Computed values

## Sr2GeTiO6 in P-3m1
BLYP results
hole mass (harmonic mean over directions): 1.794 m_e